{"formula": "NaKSeS", "sg": "P3m1", "xc": "PBEsol", "volume [Å³/atom]": 27.6}